Computed values

With HSE06 hybrid DFT, we obtain for interstitial H near the interface of Si3N4 on the polar faces of GaN (2.7 Å into the amorphous Si3N4 from interface 1, the Ga face, (0001), of GaN against Si3N4, bonded to 1 N at charge +2, bonded to 1 Si at charge -1) (remark: one site in one model; the H stays a proton, with its electrons on the stack's own atoms; this method missed its lab check) an isotropic Si-29 hyperfine coupling of the atom with the most spin (charge state 0) of -973.9 MHz.

With DD-PBE0 on r2SCAN geometries, we obtain for silver interstitial in amorphous Zn2SiO4 (charge -1, Fermi level at mid-gap, mean over cells' lowest sites) (remark: not checked against measurements; a learned potential made the glass) a solution energy (against a free Ag atom) of 1.19 eV.

Calculations on diffusion of the pair of substitutional P and a vacancy on Si sites in bulk fluorite NiSi2 with DFT (PBEsol) (remark: not checked against measurements) yield a migration barrier of 1.32 eV.

With r2SCAN meta-GGA, we obtain for interstitial O diffusion in niobium disilicide (P6222) (at the highest saddle for diffusion within the (001) plane, O next to 2 Si and 2 Nb) (remark: rough, from a coarse k-mesh) a relaxation volume of 10.3 Å³.

Calculations on Sc on Ti's site in tetragonal BaTiO3 (P4mm) with r2SCAN meta-GGA (remark: the perfect host is probably unstable at 0 K) yield a distance from the Sc atom to its nearest neighbour, O (charge +1) of 2.02 Å and a displacement of the Sc atom from the lattice site (charge +1) of 0.05 Å.

With r2SCAN meta-GGA, we obtain for Ga diffusion via vacancies in niobium mononitride (P-6m2) (on Nb's site, paired with a vacancy of Nb) (remark: not checked against measurements) a solute-vacancy binding energy (positive if they attract) of 0.51 eV.

With HSE06 hybrid DFT, we obtain for a Si dangling bond (backed by three O) with added NH2 near the interface of SiO2 on Si0.75Ge0.25(001) strained to Si (3.6 Å into the amorphous SiO2 from interface 2) (remark: one site in one model) a net spin moment (charge state 0) of 0.00 μB.

Calculations on Ca on Hf's site next to W on Hf's site in monoclinic HfO2 (P21/c) (charge +1, spin 1/2, about C1 symmetry, nucleus: Hf with 7 O at 2.04 to 2.23 Å, 2.22 Å from the atom with the most spin) with DD-PBE0 on HSE06 geometries (remark: this charge is never the stable one; the isotropic part lacks core polarization) yield an isotropic ¹⁷⁷Hf hyperfine coupling a of -14.6 MHz and an axial ¹⁷⁷Hf hyperfine coupling b (A∥ = a + 2b) of -0.64 MHz.

Calculations on the band of the rock of CH2 bonded to two C (mixed with the bend of CH bonded to two C and Ir; the higher in wavenumber of 2 such; one mode per cell) at the reacting site after the step O-H* + Ir(MeCp)(chd) → O-Ir(chd)* + MeCpH (chd = 1,3-cyclohexadiene) on α-cristobalite SiO2(101) with 4.9 single silanols per nm² (1.6 nm² cell) with rev-vdW-DF2 (remark: such values missed their lab check in r2SCAN+rVV10; the product may have lower forms) yield a harmonic wavenumber of 1008 cm-1.

With DD-RSH-CAM, we obtain for In on Al's site in rhombohedral LaAlO3 (R-3c) (remark: a further charge may be stable) a lowest stable charge of 0.00 e.

With LAK on r2SCAN geometries, we obtain for an O atom (bonded to 2 Ga and 2 Zn; 3.16 Å from the defect) at interstitial H (charge -1; as a hydroxyl; nearest metals Ga at 2.5 Å, Zn at 2.6 Å, Zn at 2.7 Å, Ga at 2.7 Å and Ga at 3.6 Å) in amorphous Ga-Zn-O with Ga:Zn = 1:1 (remark: such values missed their lab check; a learned potential made the glass; metals trap two of the electrons; includes a lasting rearrangement of the glass; the sign means little, as η is near 1) a quadrupole coupling C_Q of ¹⁷O of -1.79 MHz.

Calculations on wurtzite AlN alloyed with B and Gd at 12.5% and 12.5% of the cation sites, respectively (stress-free, one quasi-random Al36B6Gd6N48 cell, lowest unconstrained path found for polarization reversal in 48 formula units) with DFT (PBEsol) (remark: not checked against measurements) yield a switching barrier of 39.8 meV per formula unit.